Computed values

We ran transition-state theory on optB88-vdW//r²SCAN+rVV10 on the reaction Ru(C6H6)(chd) → Ru(C6H6)* + chd (with further changes of bonds; Ru(C6H6)(chd) = (benzene)(1,3-cyclohexadiene)ruthenium) on methylated amorphous SiO2 with 2.8 Si-CH3/nm² and 1.4 OH/nm² (model of SiOCH) (lateral cell area 1.45 nm², under 10 Pa of gas) (remark: r2SCAN+rVV10 missed its lab check on sticking probabilities; a lower path may exist; one patch of a glass that a learned potential made; other bonds change too; the slab may have a lower form; with estimated vibrations) and found that its decadic logarithm of the rate coefficient in s⁻¹ for reaction out of the adsorbed state at 250 °C is -6.1.
When the reaction MoCl5 → MoCl4* + Cl* at a full inhibitor layer of methanethiol (bound by MeSH + OH* → CH3S* + H2O; 4.5 per nm²) on non-crystalline Al2O3 with 7.2 surface OH groups per square nanometer (lateral cell area 1.11 nm², under 10 Pa of gas) is calculated with transition-state theory on HSE06-D3(BJ)//r²SCAN+rVV10 (remark: not checked against measurements; from a constrained structure, not a true saddle; one patch of a glass that a learned potential made; the slab has a lower form; with estimated vibrations), the decadic logarithm of the rate coefficient in s⁻¹ for reaction out of the adsorbed state at 400 °C is 0.4.